compound	symmetry	functional	result	expt.
TlCo3O6	C2/m	r2SCAN+U shifted to the HSE06 gap	index of refraction at 6° to the a-axis for a wavelength of 589 nm 2.73; refractive index for 589 nm light polarised parallel to the b-axis 2.75; refractive index at 589 nm nearly normal to the ab plane 2.99	-
C₁₂H₂₂O₆Zn	No. 2	r2SCAN+rVV10 shifted to the HSE06 gap	refractive index for 589 nm light polarised at an angle of 31° to the b-axis 1.52; 589 nm refractive index for polarization 12° off the c-axis 1.66; index of refraction at 41° to the a-axis for a wavelength of 589 nm 1.82	-
Cd5PoS4	I-4m2	r2SCAN+rVV10 shifted to the HSE06 gap	ordinary refractive index at 589 nm 2.64; c-axis refractive index at 589 nm 2.72	-
CuCsF₆	No. 166	r2SCAN shifted to the HSE06 gap	ordinary refractive index at 589 nm 2.01; c-axis refractive index at 589 nm 1.94	-
Hf₂MnNa₂Se₆	No. 12	r2SCAN+rVV10 shifted to the HSE06 gap	refractive index n for 589 nm light polarised normal to (001) 2.61; refractive index n_a at 589 nm 3.21; refractive index for 589 nm light polarised parallel to the b-axis 3.33	-
LiGa(BO₃)(OH)·H₂O	No. 9	r2SCAN+rVV10 shifted to the HSE06 gap	refractive index at 589 nm nearly normal to the ab plane 1.47; index of refraction at 6° to the a-axis for a wavelength of 589 nm 1.53; refractive index for 589 nm light polarised parallel to the b-axis 1.54	-
barium diselenide (BaSe₂)	No. 141	r2SCAN+rVV10 shifted to the HSE06 gap	ordinary refractive index at 589 nm 2.62; c-axis refractive index at 589 nm 3.22	-
SrIn2Se2S2	Cccm	r2SCAN+rVV10 shifted to the HSE06 gap	refractive index n_a at 589 nm 2.72; refractive index for 589 nm light polarised parallel to the b-axis 2.41; c-axis refractive index at 589 nm 2.54	-
RbTlCaBr6	P-31c	r2SCAN+rVV10 shifted to the HSE06 gap	ordinary refractive index at 589 nm 1.97; c-axis refractive index at 589 nm 1.93	-
Zn₂CsHP₂O₈	No. 64	r2SCAN shifted to the HSE06 gap	refractive index n_a at 589 nm 1.59; refractive index for 589 nm light polarised parallel to the b-axis 1.59; c-axis refractive index at 589 nm 1.58	-
chalcopyrite ZnSiAs2	I-42d	r2SCAN shifted to the HSE06 gap	ordinary refractive index at 589 nm 3.75; c-axis refractive index at 589 nm 3.82	refractive index 3.1685 (at 11500 nm, in the basal plane, 300 K), refractive index 3.3928 (chalcopyrite, at 1000 nm, along c)
Sc3Np(BO3)4	C2	r2SCAN shifted to the HSE06 gap	index of refraction at 45° to the a-axis for a wavelength of 589 nm 1.78; 589 nm refractive index for polarization 24° off the c-axis 1.84; refractive index for 589 nm light polarised parallel to the b-axis 1.85	-
MnZn₂CaF₈	No. 82	r2SCAN+U shifted to the HSE06 gap	ordinary refractive index at 589 nm 1.52; c-axis refractive index at 589 nm 1.51	-
MgSbO₂Cl	No. 11	r2SCAN+rVV10 shifted to the HSE06 gap	index of refraction at 26° to the a-axis for a wavelength of 589 nm 2.00; refractive index for 589 nm light polarised parallel to the b-axis 2.10; 589 nm refractive index for polarization 16° off the c-axis 2.12	-
Ga₂BaSiS₆	No. 1	r2SCAN shifted to the HSE06 gap	index of refraction at 22° to the a-axis for a wavelength of 589 nm 2.34; 589 nm refractive index for polarization 43° off the c-axis 2.35; refractive index for 589 nm light polarised at an angle of 48° to the b-axis 2.39	-
U₃TlO₉	No. 65	r2SCAN+U shifted to the HSE06 gap	refractive index n_a at 589 nm 2.18; refractive index for 589 nm light polarised parallel to the b-axis 2.18; c-axis refractive index at 589 nm 2.23	-
Ta2O3(TeO3)2	P21/c	r2SCAN shifted to the HSE06 gap	refractive index along a* (λ = 589 nm) 2.10; refractive index for 589 nm light polarised parallel to the b-axis 2.10; c-axis refractive index at 589 nm 2.12	-
LiPuI4	P2/m	r2SCAN+rVV10 shifted to the HSE06 gap	index of refraction at 25° to the a-axis for a wavelength of 589 nm 2.01; refractive index for 589 nm light polarised parallel to the b-axis 2.07; 589 nm refractive index for polarization 24° off the c-axis 2.09	-
YLaSe₃	No. 59	r2SCAN+rVV10 shifted to the HSE06 gap	refractive index n_a at 589 nm 3.09; refractive index for 589 nm light polarised parallel to the b-axis 3.07; c-axis refractive index at 589 nm 3.05	-
Li2ZnGeBr6	P1	r2SCAN+rVV10 shifted to the HSE06 gap	589 nm refractive index for polarization 45° off the c-axis 2.04; refractive index for 589 nm light polarised at an angle of 34° to the b-axis 2.08; n (λ = 589 nm, E nearly ⊥ bc) 2.10	-
ZnTm₂BaO₅	No. 62	r2SCAN shifted to the HSE06 gap	refractive index n_a at 589 nm 2.02; refractive index for 589 nm light polarised parallel to the b-axis 2.00; c-axis refractive index at 589 nm 2.00	-
GaBeKAs₂	No. 12	r2SCAN shifted to the HSE06 gap	589 nm refractive index for polarization 9° off the c-axis 3.00; refractive index for 589 nm light polarised parallel to the b-axis 3.07; n (λ = 589 nm, E nearly ⊥ bc) 3.42	-
RbAuTe	Pmma	r2SCAN+rVV10 shifted to the HSE06 gap	refractive index n_a at 589 nm 4.38; refractive index for 589 nm light polarised parallel to the b-axis 2.11; c-axis refractive index at 589 nm 3.13	-
Zr2TiS6	C2/m	r2SCAN+rVV10 shifted to the HSE06 gap	index of refraction at 22° to the a-axis for a wavelength of 589 nm 3.56; refractive index for 589 nm light polarised parallel to the b-axis 4.15; 589 nm refractive index for polarization 37° off the c-axis 4.36	-